Simulation summary

Task: estimate the optB88-vdW//rev-vdW-DF2 result for Ta(HN(CH3)2)(NH) adsorbed on N-terminated ε-TaN(10-11) (remark: the same calculation in rev-vdW-DF2 missed its lab check).
Answer: formation energy (against Ta(s), CH4(g), NH3(g) and H2(g)) -0.60 eV

Q: What does detailed balance with unit sticking on r2SCAN+rVV10//rev-vdW-DF2 give for PhEt adsorbed on Mo(110) (PhEt: ethylbenzene) (remark: the same calculation in rev-vdW-DF2 missed its lab check on binding energies)?
A: The log10 of the desorption rate constant in s⁻¹ (200 °C) is -13.6, the log10 of the desorption rate constant in s⁻¹ (300 °C) is -8.0 and the log10 of the desorption rate constant in s⁻¹ (400 °C) is -4.2.

Task: estimate the rev-vdW-DF2//r2SCAN+rVV10 result for the reaction Ru(tmm)(CO)3 → Ru(tmm)(CO)2* + CO (Ru(tmm)(CO)3 = tricarbonyl(trimethylenemethane)ruthenium) at a full inhibitor layer of benzenethiol (bound by PhSH + NH2* → C6H5S* + NH3; 3.4 per nm²) on a-Si₃N₄ surface bearing 4.3 NH₂ groups and 4.3 NH groups per nm² (1.16 nm² periodic slab model) (remark: not checked against measurements; a higher saddle may lie on the way; from a constrained structure, not a true saddle; its edge-sharing tetrahedra may be unusually reactive; one patch of a glass that a learned potential made; the slab has a lower form).
Answer: transition-state energy (relative to the separated reactants) 2.69 eV, activation barrier (from the adsorbed state) 3.11 eV and shift of the transition-state energy by the inhibitor (inhibited less uninhibited surface, each at its best site) 1.70 eV

Q: What does HSE06 ΔSCF on r2SCAN geometries give for an O atom (neighbours Zn at 1.98 Å (which has 6 O), Zn at 2.00 Å (4 O), In at 2.17 Å (5 O), In at 2.18 Å (6 O)) in amorphous phase of InGaZnO₄ (270 K/ps quench) (pristine, quenched model 7) (remark: not checked against measurements; a learned potential made the glass)?
A: The core-level O 1s binding-energy shift (relative to its element's mean in the defect-free film) is -0.01 eV.

Task: estimate the scalar-relativistic r2SCAN result for an isolated system of one neutral carbon atom and one neutral lanthanum atom (spin-polarized (unrestricted), lowest state found).
Answer: expectation value of S² (0.15 Å apart) 3.75, expectation value of S² (0.2 Å apart) 3.75, expectation value of S² (0.25 Å apart) 3.75, expectation value of S² (0.3 Å apart) 0.75, expectation value of S² (0.35 Å apart) 0.75 and expectation value of S² (0.4 Å apart) 0.76

Task: estimate the rev-vdW-DF2 result for loss of a C atom from CCCC* to the Al/Ir-terminated IrAl(110) surface, leaving CCC* + C* (remark: not checked against measurements).
Answer: reaction energy (each species adsorbed separately) 0.90 eV

Task: estimate the optB88-vdW//rev-vdW-DF2 result for the dissociation of adsorbed BC into adsorbed B and C on the (111) surface of rhodium (remark: not checked against measurements).
Answer: reaction energy (each species adsorbed separately) -0.28 eV

Task: estimate the ωB97M-V//ωB97X-D3(BJ) result for the gas-phase dissociative ionization e⁻ + ZnEt(iPr) → ZnEt + iPr⁺ + 2 e⁻ (remark: not checked against measurements).
Answer: thermochemical threshold energy at 0 K 9.83 eV

Q: What does ωB97M-V/C-PCM//B3LYP-D4 with no outer waters give for the aqueous equilibrium [AsO2(OH)2]⁻ + H3PO4 ⇌ [As(HPO4)(OH)4]⁻ (ligand, in any protonation state: phosphate) (remark: not checked against measurements, and ωB97M-V/SMD's mean absolute error on binding constants is 8.1 log units)?
A: The log10 of the equilibrium constant at 25 °C is 2.7.

Q: What does LAK + Boltzmann transport with a constant mean free path give for LiNi₂P₂ (I4/mmm) (cell and coordinates from the r²SCAN meta-GGA) (remark: not checked against measurements)?
A: The transverse orbital magnetoresistance Δρ/ρ (averaged over three axes, with field times mean free path at 100 T nm) is 1.1 %, the transverse orbital magnetoresistance Δρ/ρ (averaged over three axes, with field times mean free path at 1000 T nm) is 31 %, the longitudinal orbital magnetoresistance Δρ/ρ (averaged over three axes, with field times mean free path at 100 T nm) is 0.57 % and the longitudinal orbital magnetoresistance Δρ/ρ (averaged over three axes, with field times mean free path at 1000 T nm) is 16 %.

Task: estimate the rev-vdW-DF2//r2SCAN+rVV10 result for SiH₃Cl on OH/H-terminated Si(100)-(2×1), one of each per dimer, with the OH groups all on one side of the dimer row (0.85 intact molecules per nm²) (remark: not checked against measurements).
Answer: adsorption energy (negative if bound) -0.39 eV

Task: estimate the HSE06 + transition-state theory with a kT/h prefactor result for an N dangling bond (backed by three Ga) near the interface of Al2SiO5 on GaN(0001) (1.1 Å into the GaN from interface 2, the N face, (000-1), of GaN against Al2SiO5, total charge +1, reaction: among the atoms of N-H + H on an anion, a step that breaks N-H, Al-O, O-H, O-Al, Al-O and Al-O and forms N-H, Al-O, O-Al, Al-O, O-Al and O-H) (remark: one path at one site in one model; a more direct path may be much lower; an end point may not be fully relaxed; more than one step, with one saddle converged; not checked against measurements).
Answer: log10 of the zero-point-corrected reverse rate per second (at 125 °C) -17.1 and log10 of the zero-point-corrected reverse rate per second (at 400 °C) -4.6

Task: estimate the HISS result for V_O near the interface of m-HfO₂ (001) over amorphous SiO₂ (3.4 Å into the monoclinic HfO2 from interface 1, at a site bonded to 3 Hf, Fermi level at the VBM of monoclinic HfO2, against O2 molecules) (remark: one site in one model; a nearby site is lower; a lower state of another sort isn't counted; not checked against measurements).
Answer: formation energy (charge +1) 2.14 eV

Q: What does RPBE//r2SCAN+rVV10 give for the removal of one surface atom as H2O(g) on initially bare α-quartz SiO2(0001), closed by siloxane bridges, after adsorbing 4.9 HF per nm² (1.44 nm² cell) (remark: not checked against measurements; a rebuilt layer, which a real surface needn't reach; an upper bound)?
A: The removal energy (at the easiest site found, with any ligands taken from the surface) is 0.84 eV.

Q: What does scalar-relativistic r2SCAN give for an isolated pair of neutral Li and Fe atoms (lowest electronic state found, classical scattering by the repulsive part of the potential, Li striking Fe at rest, by laboratory energy) (remark: not checked against measurements)?
A: The nuclear stopping cross section (at 112 eV) is 32.1 eV Å², the nuclear stopping cross section (at 337 eV) is 48.4 eV Å², the nuclear stopping cross section (at 1124 eV) is 65.9 eV Å² and the nuclear stopping cross section (at 3373 eV) is 74.8 eV Å².

Q: What does rev-vdW-DF2 give for the reaction of adsorbed NH with adsorbed O to give adsorbed OH and adsorbed N on the Al-terminated (110) surface of Al₃Ta?
A: The N-H distance in the transition state (breaking bond) is 1.53 Å, the H-O distance in the transition state (forming bond) is 1.12 Å, the magnitude of the transition state's imaginary frequency (rigid slab) is 662 cm-1, the net Bader charge on the adsorbate in the transition state is -3.03 e and the zero-point correction to the forward barrier is -0.12 eV.